{"compound": "Re2Al", "space_group": "I4/mmm", "system": "antisite disorder, long-range order parameter 0.74, where 1 is ordered and 0 random, atoms at rest, averaged over directions", "method": "PBEsol + Kubo-Greenwood", "remark": "not checked against measurements; a cell changed shape, which a film might not allow", "residual (zero-temperature) resistivity [μΩ·cm]": 205}
{"compound": "the reaction cyclo[C(CH)CHCHCHCH]* + O* → cyclo[C(C)CHCHCHCH]* + OH* on Rh(211)", "method": "optB88-vdW//rev-vdW-DF2", "remark": "not checked against measurements", "reaction energy with each species adsorbed separately [eV]": -0.52}
{"compound": "Al3Zr", "space_group": "I4/mmm", "system": "Cl on Al's site, the 4d Al site, D023 structure", "method": "PBEsol", "remark": "not checked against measurements", "E_f − E_f,min for Cl sites, Al-rich limit bounded by zero native defect formation energy [eV]": 2.16, "E_f − E_f,min for Cl sites, Zr-rich limit bounded by zero native defect formation energy [eV]": 0.11, "defect formation energy relative to the lowest-energy Cl site, with chemical potentials halfway between their extremes [eV]": 0.43}
{"compound": "alpha-GeTe", "space_group": "R3m", "system": "interstitial Li, with the pure elements as reservoirs", "method": "HSE06", "remark": "a lower state may be missing; not checked against measurements", "midgap formation energy [eV]": -0.40, "thermodynamically stable charge state at EF = E_VBM + Eg/2 [e]": 1, "defect formation energy of the +1 charge state for EF at the valence band edge [eV]": -0.77}
{"compound": "initially bare monoclinic HfO2(-111), then modified (O replaced by 2 F: 0.8 per nm²)", "system": "recoil ejection of HfF from the surface, kick along the outward normal to the group HfF as a whole with ligands that it shared with its neighbours, which has 5 Hf-O, 1 Hf-F and 1 F-Hf bonds to the surface and whose Hf lies 1.23 Å below the highest atom, 1.31 nm² cell at 0 K, one trajectory after a recoil of 19.28 eV", "method": "r2SCAN molecular dynamics", "remark": "may be off, as the trajectory didn't conserve energy well", "maximum displacement magnitude among slab atoms when the HfF2O has just cleared the surface [angstrom]": 1.28}
{"compound": "one Al atom filling a monovacancy 4.6 Å beneath the Pt(111) surface", "method": "rev-vdW-DF2", "vertical offset of Al above the highest atoms of the clean substrate [angstrom]": -4.57, "off-center displacement of Al [angstrom]": 0.01, "minimum Al–Pt interatomic distance [angstrom]": 2.71, "AIM atomic charge q_Al [e]": 2.12, "Δr_max (host atoms) [angstrom]": 0.08}
{"compound": "SiBr4(s)", "system": "molecular solid crystallizing in P21/c, primitive cell containing 4 formula units", "method": "rev-vdW-DF2", "remark": "this method missed its lab check on differences between like compounds; melting and decomposition are ignored; this functional's sublimation energies depend on the pseudopotentials", "log10 of the vapor pressure in Pa at -50 °C": -0.4, "log10 of the vapor pressure in Pa at 0 °C": 2.1, "log10 of the vapor pressure in Pa at 25 °C": 3.1, "log10 of the vapor pressure in Pa at 50 °C": 3.8, "T_sub at a vapor pressure of 1 Torr [K]": 273}
{"compound": "freestanding (101)-oriented tetragonal Hf0.5Zr0.5O2 (P42/nmc) thin film with a thickness of 5 cation layers", "system": "Miller indices referred to a 3.6 × 3.6 × 5.2 Å cell, alternating Hf and Zr planes, clean surface", "method": "PBEsol on r2SCAN+rVV10 geometries", "remark": "not checked against measurements", "surface energy (mean of both faces) [J/m2]": 1.22, "E − E(bulk monoclinic P21/c) [meV per cation]": 449.1, "parent-crystal ΔE vs. bulk monoclinic (P21/c) [meV per cation]": 106.6, "magnitude of the vacuum-level offset between the two faces [eV]": 0.02}
{"compound": "gas-phase dissociation HfCl3(OEt) → HfCl2(OEt) + Cl", "method": "r2SCAN-D4//ωB97X-D3(BJ)", "remark": "not checked against measurements", "BDE at 0 K [eV]": 5.29}
{"compound": "W2C", "space_group": "P-31m", "system": "Mo migration by the vacancy mechanism, on W's site, paired with a vacancy of W", "method": "optB86b-vdW on r2SCAN geometries", "remark": "the same calculation in r2SCAN missed its lab check", "diffusion activation energy at constant vacancy concentration [eV]": 2.67}
{"compound": "YAG (Y3Al5O12)", "space_group": "Ia-3d", "system": "Ta on Al's site, on the 16a site with 6 O neighbours at a mean 1.92 Å", "method": "HSE06", "minimum Ta–O interatomic distance in charge state -1 [angstrom]": 2.02, "off-center distance of the Ta dopant, charge state -1 [angstrom]": 0.25, "minimum Ta–O interatomic distance in charge state -2 [angstrom]": 2.10, "off-center distance of the Ta dopant, charge state -2 [angstrom]": 0.30}
{"compound": "O-deficient site (V_O) with added N close to the a-Al2O3/a-In3GaZn2O8 interface", "system": "within non-crystalline In3GaZn2O8, 0.6 Å from interface no. 2", "method": "HSE06", "remark": "one site in one model; a lower structure may be missing; not checked against measurements", "detachment energy of nitrogen as a free atom when the Fermi level lies at the conduction band edge of amorphous In3GaZn2O8 [eV]": 4.90}
{"compound": "amorphous InGaZnO4", "system": "O atom (bonded to 1 In, 1 Ga and 1 Zn; to 1 In, 2 Ga and 1 Zn without the defect; 1.29 Å from the defect) at an O vacancy (charge +2; the missing O was bonded to 2 In and 1 Zn; nearest metals In at 2.2 Å, Ga at 2.4 Å, Zn at 2.7 Å, Ga at 3.0 Å and In at 3.0 Å)", "method": "r2SCAN", "remark": "such values missed their lab check; a learned potential made the glass", "electric quadrupole coupling constant C_Q of the O-17 nucleus [MHz]": 4.50, "asymmetry parameter of the nuclear quadrupole interaction": 0.32}
{"compound": "wurtzite Al0.67Sc0.33N with Gd on 8.33% of the cation sites", "system": "stress-free, one quasi-random Al28Sc16Gd4N48 cell", "method": "r2SCAN+rVV10", "volume per cation [Å3]": 24.17, "ratio of the c to the a lattice parameter": 1.516, "average internal cell parameter u, in units of c": 0.3985}
{"compound": "amorphous oxide of In and Ga in the atomic ratio 1:5", "system": "Ga atom (neighbours O at 1.90, 1.92, 1.94, 1.95 and 2.02 Å; H at 2.07 Å; nearest metal Ga at 2.90 Å; 2.07 Å from the defect) at interstitial H (charge 0; as H on metal; nearest metals Ga at 2.1 Å, Ga at 2.1 Å, Ga at 2.6 Å, Ga at 3.0 Å and Ga at 3.1 Å)", "method": "r2SCAN", "remark": "a learned potential made the glass; this form is never the stable one in HSE06", "atomic s spin population ρs in the PAW sphere [electrons]": -0.007, "np↑ − np↓ within the atomic PAW sphere [electrons]": 0.000, "d-projected spin population within the atomic PAW sphere [electrons]": 0.013}
{"compound": "bare W(110)", "system": "Cl atom (bonded to 3 W of the surface) of reacted ClF3 (split into Cl (on W) and 3 × F (on W)), coverage 0.88 per nm²", "method": "PBEsol ΔSCF on r2SCAN+rVV10 geometries", "remark": "not checked against measurements; other products may be lower", "Cl 2p3/2 binding energy shift relative to Cl bonded to 3 F in gas-phase ClF3, with the work function of the adsorbate-free surface added [eV]": -7.97}
{"compound": "clean (010) face of orthorhombic NiSi (Pnma, shortest axis b)", "system": "surface Si atom (bonded to 4 Ni and Si, and to F and Mo of the adsorbate; 0.1 Å above the adsorbate-free surface's top heavy atom) beside reacted MoF6 (split into F4Mo (on Ni and Si) and 2 × F (on Si)), coverage = 0.89/nm2", "method": "RPBE ΔSCF on r2SCAN+rVV10 geometries", "remark": "its lab check passed, but had no case like this; the thin slab distorts; the surface is metastable, as it has a lower form; other products may be lower", "Si 2p3/2 binding energy (referenced to the Fermi level, calibrated to one measured line) [eV]": 99.99, "XPS chemical shift of Si 2p3/2 from the substrate component [eV]": 0.31}
{"compound": "Br-terminated Si(100)-(2×1), one Br per dimer atom", "system": "etch step (*Si)2SiBr2 + Br(g) → (*Si)SiBr3 + *Si• (Br• breaking the Si-Si back bond; once the site has reacted with 1 Br2), lateral cell area of 1.18 nm²", "method": "r2SCAN+rVV10", "remark": "includes the strain of a crowded layer; one ligand starts as a bridge to another atom; other bonds change too; the saddle covers only part of the step; without the halogen atom's spin-orbit coupling", "ΔZPE of the transition state relative to the separated reactants [eV]": -0.01}
{"compound": "gaseous GeF4", "system": "name: germanium tetrafluoride", "method": "binary-encounter-Bethe (BEB) theory on Hartree-Fock orbitals with an ωB97M-V threshold", "remark": "not checked against measurements; its ionization threshold is unsure", "total ionization cross section at an incident electron energy of 20 eV [Å²]": 0.403, "total ionization cross section at an incident electron energy of 30 eV [Å²]": 2.27, "total ionization cross section at an incident electron energy of 50 eV [Å²]": 4.49, "total ionization cross section at an incident electron energy of 70 eV [Å²]": 5.52, "total ionization cross section at an incident electron energy of 100 eV [Å²]": 6.07, "total ionization cross section at an incident electron energy of 200 eV [Å²]": 5.72}
{"compound": "the reaction CHCHCHCHCC* + O* → CCHCHCHCC* + OH* on Cu(111)", "method": "harmonic transition-state theory on optB88-vdW//rev-vdW-DF2", "remark": "the same calculation in rev-vdW-DF2 missed its lab check on barriers", "log10 of the forward rate constant in s⁻¹ at 200 °C, per site at unit coverages": 5.1, "log10 of the forward rate constant in s⁻¹ at 300 °C, per site at unit coverages": 6.6, "log10 of the forward rate constant in s⁻¹ at 400 °C, per site at unit coverages": 7.6, "base-10 logarithm of the per-site reverse rate constant in s⁻¹ at 300 °C and unit coverages": 2.7}
{"compound": "RuF4⁻ formation by electron attachment to gas-phase RuF5 with loss of a neutral fluorine atom", "method": "B2GP-PLYP-D3(BJ)//ωB97X-D3(BJ)", "remark": "not checked against measurements", "thermodynamic threshold (T = 0 K) [eV]": -1.84}
{"compound": "amorphous In-Ga-Zn-O (In:Ga:Zn = 1:2:1)", "system": "O atom (neighbours Ga at 1.85 Å (which has 4 O), Ga at 1.86 Å (4 O), Ga at 2.01 Å (6 O)), no defects, quench #3, broadening = 1 eV, energy calibrated to expt. ZnO peak", "method": "r2SCAN with half a core hole", "remark": "such values missed their lab check; a learned potential made the glass", "rising-edge energy at 0.25 Mb in the O K-edge absorption spectrum [eV]": 532.45, "center of gravity of the O K-edge absorption from 528 to 548 eV [eV]": 539.28, "O K-edge XAS peak position (1st of 2 peaks) [eV]": 535.8, "O K-edge absorption peak energy (2nd of 2 peaks) [eV]": 541.8}
{"compound": "isolated neutral W–Hg diatomic system", "system": "lowest electronic state found, relative to the separated-atom limit", "method": "scalar-relativistic CCSD(T)", "remark": "not checked against measurements; lacks spin-orbit coupling, which matters here", "potential energy of interaction with the atoms 1.2 Å apart [eV]": 133.4, "potential energy of interaction with the atoms 1.3 Å apart [eV]": 87.50, "potential energy of interaction with the atoms 1.4 Å apart [eV]": 58.35, "potential energy of interaction with the atoms 1.5 Å apart [eV]": 39.14, "potential energy of interaction with the atoms 1.6 Å apart [eV]": 26.25, "potential energy of interaction with the atoms 2 Å apart [eV]": 5.057}
{"compound": "gaseous LaCl2(OiPr)", "system": "name: dichloro(isopropoxo)lanthanum", "method": "ωB97X-D3(BJ)", "net Hirshfeld charge on the La atom [e]": 0.98, "charge on each chlorine atom by Hirshfeld partitioning [e]": -0.36, "net charge on the O-i-Pr group from Hirshfeld population analysis [e]": -0.26}